Within r2SCAN+rVV10, ScCaTe₂ (R3̄m, No. 166) is found to have a main component V_zz of the EFG tensor at Ca of -0.09 ×10²¹ V/m², a quadrupole asymmetry parameter for calcium of 0.00, a magnitude of C_Q(Ca) of 0.084 MHz, a highest nuclear quadrupole resonance frequency of calcium of 0.018 MHz, a main component V_zz of the EFG tensor at Sc of -0.37 ×10²¹ V/m² and a quadrupole asymmetry parameter for scandium of 0.00. Within r2SCAN+rVV10, AlCs₆S₄ (P6₃mc, No. 186) is found to have an average Bader charge of Cs of 0.70 e, an average Bader charge of Al of 2.31 e and an average Bader charge of S of -1.56 e.